Calculated properties

- amorphous SiO$_2$ with 4.1 OH/nm², reaction Mo(CO)6 → Mo(CO)5* + CO at a full inhibitor layer of 1,3-dimethylimidazol-2-ylidene (bound by IMe + H* → C5H9N2*; 0.7 per nm²), 1.45 nm² cell, gas at 10 Pa: transition-state theory on r²SCAN+rVV10 (remark: not checked against measurements; an unconfirmed saddle; one patch of a glass that a learned potential made; the slab has a lower form; with estimated vibrations) Arrhenius activation energy referenced to the adsorbed state at 250 °C 1.10 eV, log10 of the prefactor of the reaction from the adsorbed state in s⁻¹ at 250 °C 12.4, log10 of the rate constant from the adsorbed state in s⁻¹ at 250 °C 1.8, log10 of the back-reaction rate constant in s⁻¹ at 250 °C 5.0, lg of the reactive collision probability at the surface at 250 °C -9.4
- Si0.5Ge0.5(100), with OH on each dimer's Si and H on its Ge, on alternate sides of the row, reaction O-H* + SiMe3(NMe2) → O-SiMe3* + HNMe2 (SiMe3(NMe2) = (dimethylamino)trimethylsilane), 1.22 nm² cell, gas at 10 Pa: transition-state theory on rev-vdW-DF2//r²SCAN+rVV10 (remark: this method missed its lab check on sticking probabilities; one random arrangement of the alloy) Arrhenius activation energy referenced to the adsorbed state at 250 °C 0.55 eV, log10 of the rate constant from the adsorbed state in s⁻¹ at 250 °C 6.4, log10 of the back-reaction rate constant in s⁻¹ at 250 °C 1.8, lg of the reactive collision probability at the surface at 250 °C -4.5
- amorphous Si$_3$N$_4$, surface groups: 4.3 NH$_2$/nm² + 4.3 NH/nm², reaction N-H* + HfI4 → N-HfI3* + HI at a full inhibitor layer of acetic acid (bound by AcOH + NH2* → C2H3O2* + NH3; 4.3 per nm²), less one molecule per cell,, 1.16 nm² cell, gas at 10 Pa: transition-state theory on r²SCAN+rVV10 (remark: not checked against measurements; its edge-sharing tetrahedra may be unusually reactive; one patch of a glass that a learned potential made; the slab has a lower form; with estimated vibrations) Arrhenius activation energy referenced to the adsorbed state at 250 °C 1.69 eV, log10 of the prefactor of the reaction from the adsorbed state in s⁻¹ at 250 °C 13.1, log10 of the rate constant from the adsorbed state in s⁻¹ at 250 °C -3.2, lg of the reactive collision probability at the surface at 250 °C -3.8
- bare Cu(111), reaction [C4H9O3P]H* + Hf(NMe2)4 → [C4H9O3P]Hf(NMe2)3* + HNMe2 (Hf(NMe2)4 = tetrakis(dimethylamido)hafnium) at a full inhibitor layer of butylphosphonic acid (bound by BuPO3H2 → PC4H10O3* + ½ H2; 5.4 per nm²), less one molecule per cell,, 1.48 nm² cell, gas at 10 Pa: transition-state theory on optB88-vdW//r²SCAN+rVV10 (remark: not checked against measurements; the reference layer relaxed to a lower form; with estimated vibrations) Arrhenius activation energy referenced to the adsorbed state at 250 °C 1.35 eV, log10 of the rate constant from the adsorbed state in s⁻¹ at 250 °C -3.1, log10 of the back-reaction rate constant in s⁻¹ at 250 °C 12.7, lg of the reactive collision probability at the surface at 250 °C -16.1
- clean W(110), reaction Hf(NMe2)4 → C8H23HfN4* + H* (by C-H scission; Hf(NMe2)4 = tetrakis(dimethylamido)hafnium) at a full inhibitor layer of isopropanol (bound by iPrOH → C3H7O* + ½ H2; 4.0 per nm²), less one molecule per cell,, 1.48 nm² cell, gas at 10 Pa: transition-state theory on r²SCAN+rVV10 (remark: not checked against measurements; from a constrained structure, not a true saddle; with estimated vibrations) Arrhenius activation energy referenced to the adsorbed state at 250 °C 0.73 eV, log10 of the prefactor of the reaction from the adsorbed state in s⁻¹ at 250 °C 8.5, log10 of the rate constant from the adsorbed state in s⁻¹ at 250 °C 1.5, log10 of the back-reaction rate constant in s⁻¹ at 250 °C 2.3, lg of the reactive collision probability at the surface at 250 °C -11.7
- AlN(0001) with 3/4 ML NH$_2$ and 1/4 ML NH$_3$ on the top-layer Al atoms, reaction Ru(cymene)(chd) → Ru(cymene)* + chd (Ru(cymene)(chd) = (1,3-cyclohexadiene)(p-cymene)ruthenium), 1.00 nm² cell, gas at 10 Pa: transition-state theory on HSE06-D3(BJ)//r²SCAN+rVV10 (remark: r2SCAN+rVV10 missed its lab check on sticking probabilities; a lower path may exist; an upper limit; crowded by its periodic images; from a constrained structure, not a true saddle; the polar slab has an unscreened field; with estimated vibrations) Arrhenius activation energy referenced to the adsorbed state at 250 °C 3.06 eV, log10 of the rate constant from the adsorbed state in s⁻¹ at 250 °C -17.6
- pristine (100) surface of TiN, reaction [C4H9O3P]H* + HfCl4 → [C4H9O3P]HfCl3* + HCl at a full inhibitor layer of butylphosphonic acid (bound by BuPO3H2 → PC4H10O3* + ½ H2; 5.6 per nm²), less one molecule per cell,, 1.78 nm² cell, gas at 10 Pa: transition-state theory on rev-vdW-DF2//r²SCAN+rVV10 (remark: not checked against measurements; an unconfirmed saddle; with estimated vibrations) Arrhenius activation energy referenced to the adsorbed state at 250 °C 1.84 eV, log10 of the rate constant from the adsorbed state in s⁻¹ at 250 °C -6.1, log10 of the back-reaction rate constant in s⁻¹ at 250 °C 7.5, lg of the reactive collision probability at the surface at 250 °C -20.0
- amorphous TiO$_2$ with 4.1 OH/nm², reaction O-H* + Ti(NMe2)4 → O-Ti(NMe2)3* + HNMe2 (Ti(NMe2)4 = tetrakis(dimethylamido)titanium) at a full inhibitor layer of acetic acid (bound by AcOH + OH* → C2H3O2* + H2O; 4.1 per nm²), less one molecule per cell,, 1.46 nm² cell, gas at 10 Pa: transition-state theory on HSE06-D3(BJ)//r²SCAN+rVV10 (remark: not checked against measurements; from a constrained structure, not a true saddle; one patch of a glass that a learned potential made; with estimated vibrations) Arrhenius activation energy referenced to the adsorbed state at 250 °C 0.24 eV, log10 of the rate constant from the adsorbed state in s⁻¹ at 250 °C 5.3, log10 of the back-reaction rate constant in s⁻¹ at 250 °C -2.0, lg of the reactive collision probability at the surface at 250 °C -4.8
- amorphous Al2O3 with 7.2 OH per nm², reaction O-H* + MoO2Cl2 → O-MoO2Cl* + HCl at a full inhibitor layer of methanesulfonic acid (bound by MeSO3H + OH* → CH3SO3* + H2O; 3.6 per nm²), less one molecule per cell,, 1.11 nm² cell, gas at 10 Pa: transition-state theory on r²SCAN+rVV10 (remark: not checked against measurements; one patch of a glass that a learned potential made; the slab has a lower form; with estimated vibrations) Arrhenius activation energy referenced to the adsorbed state at 400 °C 1.34 eV, log10 of the prefactor of the reaction from the adsorbed state in s⁻¹ at 400 °C 13.2, log10 of the rate constant from the adsorbed state in s⁻¹ at 400 °C 3.2, lg of the reactive collision probability at the surface at 400 °C -4.8
- amorphous HfO$_2$ with 6.7 OH/nm², reaction O-H* + HfCp(NMe2)3 → O-Hf(C5H5)(NMe2)2* + HNMe2 (HfCp(NMe2)3 = (cyclopentadienyl)tris(dimethylamido)hafnium) at a full inhibitor layer of pivalic acid (bound by tBuCOOH + OH* → C5H9O2* + H2O; 3.3 per nm²), 1.19 nm² cell, gas at 10 Pa: transition-state theory on HSE06-D3(BJ)//r²SCAN+rVV10 (remark: not checked against measurements; a surface atom is drawn up, over an unknown barrier; an unconfirmed saddle; one patch of a glass that a learned potential made; with estimated vibrations) Arrhenius activation energy referenced to the adsorbed state at 250 °C 2.66 eV, log10 of the rate constant from the adsorbed state in s⁻¹ at 250 °C -17.6, log10 of the back-reaction rate constant in s⁻¹ at 250 °C 7.5, lg of the reactive collision probability at the surface at 250 °C -31.1
- Cu$_2$O(100) with a bridging OH density of 5.6 nm⁻², as a model of the native oxide on Cu, reaction O-H* + MoCl5 → O-MoCl4* + HCl at a full inhibitor layer of (dimethylamino)trimethylsilane (bound by SiMe3(NMe2) + H* → SiC3H9* + C2H7N; 2.8 per nm²), 1.43 nm² cell, gas at 10 Pa: transition-state theory on HSE06-D3(BJ)//r²SCAN+rVV10 (remark: not checked against measurements; an unconfirmed saddle; its electronic state is in doubt; the adsorbed precursor is ionized, so this holds only at about one per cell; with estimated vibrations) Arrhenius activation energy referenced to the adsorbed state at 400 °C 2.10 eV, log10 of the rate constant from the adsorbed state in s⁻¹ at 400 °C -3.0
- bare WC(0001), ending in W, reaction Ru(EtCp)2 → C14H17Ru* + H* (by C-H scission; Ru(EtCp)2 = bis(ethylcyclopentadienyl)ruthenium) at a full inhibitor layer of aniline (bound by aniline → C6H6N* + ½ H2; 3.4 per nm²), less one molecule per cell,, 0.88 nm² cell, gas at 10 Pa: transition-state theory on r²SCAN+rVV10 (remark: not checked against measurements; crowded by its periodic images; with estimated vibrations) Arrhenius activation energy referenced to the adsorbed state at 250 °C 0.34 eV, log10 of the prefactor of the reaction from the adsorbed state in s⁻¹ at 250 °C 13.4, log10 of the rate constant from the adsorbed state in s⁻¹ at 250 °C 10.2
- clean Ru(0001), reaction [C5H6O2]H* + Hf(NMe2)4 → [C5H6O2]Hf(NMe2)3* + HNMe2 (Hf(NMe2)4 = tetrakis(dimethylamido)hafnium) at a full inhibitor layer of acetylacetone (enol) (bound by Hacac → C5H7O2* + ½ H2; 2.5 per nm²), less one molecule per cell,, 1.57 nm² cell, gas at 10 Pa: transition-state theory on r²SCAN+rVV10 (remark: not checked against measurements; a higher saddle may lie on the way; an unconfirmed saddle; with estimated vibrations) Arrhenius activation energy referenced to the adsorbed state at 250 °C 0.09 eV, log10 of the prefactor of the reaction from the adsorbed state in s⁻¹ at 250 °C 8.6, log10 of the rate constant from the adsorbed state in s⁻¹ at 250 °C 7.8, log10 of the back-reaction rate constant in s⁻¹ at 250 °C 4.1, lg of the reactive collision probability at the surface at 250 °C -2.3
- amorphous Ta$_2$O$_5$ with 4.7 OH/nm², reaction O-[C4H12NSi]* + Ru(EtCp)2 → O-Ru(EtCp)* + [C4H12NSi]EtCp (Ru(EtCp)2 = bis(ethylcyclopentadienyl)ruthenium) at a full inhibitor layer of bis(dimethylamino)dimethylsilane (bound by SiMe2(NMe2)2 + H* → SiC4H12N* + C2H7N; 3.1 per nm²), 1.27 nm² cell, gas at 10 Pa: transition-state theory on ωB97M-V//r²SCAN+rVV10 (remark: not checked against measurements; from a constrained structure, not a true saddle; one patch of a glass that a learned potential made; the slab has a lower form; with estimated vibrations) Arrhenius activation energy referenced to the adsorbed state at 250 °C 5.99 eV, log10 of the rate constant from the adsorbed state in s⁻¹ at 250 °C -45.7, lg of the reactive collision probability at the surface at 250 °C -57.9
- unpassivated (010)-oriented NiSi (Pnma axes, with b the smallest lattice constant), reaction HfCl4 → HfCl3* + Cl* at a full inhibitor layer of (dimethylamino)trimethylsilane (bound by SiMe3(NMe2) → SiC5H14N* + ½ H2; 0.9 per nm²), 1.13 nm² cell, gas at 10 Pa: transition-state theory on rev-vdW-DF2//r²SCAN+rVV10 (remark: not checked against measurements; the slab has a lower form; with estimated vibrations) Arrhenius activation energy referenced to the adsorbed state at 250 °C 0.52 eV, log10 of the rate constant from the adsorbed state in s⁻¹ at 250 °C 8.1, log10 of the back-reaction rate constant in s⁻¹ at 250 °C 8.6, log10 of the forward rate per site in s⁻¹ at 250 °C, ignoring the reverse reaction 4.1
- (0001) surface of wurtzite CoO bearing 5.7 bridging OH groups per square nanometre, representing cobalt native oxide, reaction O-H* + HfCl4 → O-HfCl3* + HCl at a full inhibitor layer of butanethiol (bound by BuSH + OH* → C4H9S* + H2O; 5.7 per nm²), less one molecule per cell,, 1.40 nm² cell, gas at 10 Pa: transition-state theory on optB88-vdW//r²SCAN+rVV10 (remark: not checked against measurements; from a constrained structure, not a true saddle; the top may be a constrained point on the way into the layer; this method nearly closes the oxide's gap; with estimated vibrations) Arrhenius activation energy referenced to the adsorbed state at 250 °C 1.04 eV, log10 of the rate constant from the adsorbed state in s⁻¹ at 250 °C 2.4, lg of the reactive collision probability at the surface at 250 °C -6.8
- OH-terminated a-MoO$_3$ (4.1 OH/nm²) as a model for molybdenum native oxide, reaction O-H* + HfCl4 → O-HfCl3* + HCl at a full inhibitor layer of acetic acid (bound by AcOH + OH* → C2H3O2* + H2O; 4.1 per nm²), less one molecule per cell,, 1.46 nm² cell, gas at 10 Pa: transition-state theory on ωB97M-V//r²SCAN+rVV10 (remark: not checked against measurements; a structure isn't fully relaxed; from a constrained structure, not a true saddle; one patch of a glass that a learned potential made; the reference layer relaxed to a lower form; the true top may be higher; with estimated vibrations) Arrhenius activation energy referenced to the adsorbed state at 250 °C 0.49 eV, log10 of the rate constant from the adsorbed state in s⁻¹ at 250 °C 8.4, lg of the reactive collision probability at the surface at 250 °C 0.0
- clean Mo(110), reaction SiMe3(OMe) → C4H11OSi* + H* (by C-H scission; SiMe3(OMe) = methoxytrimethylsilane), 1.12 nm² cell, gas at 10 Pa: transition-state theory on optB88-vdW//r²SCAN+rVV10 (remark: r2SCAN+rVV10 missed its lab check on sticking probabilities; with estimated vibrations) Arrhenius activation energy referenced to the adsorbed state at 250 °C 0.35 eV, log10 of the rate constant from the adsorbed state in s⁻¹ at 250 °C 9.4, log10 of the back-reaction rate constant in s⁻¹ at 250 °C 1.3, lg of the reactive collision probability at the surface at 250 °C -0.5